zinc-blende BeS in F-43m was studied in GGA-PBE, where its volume per atom equals 14.5 Å³/atom.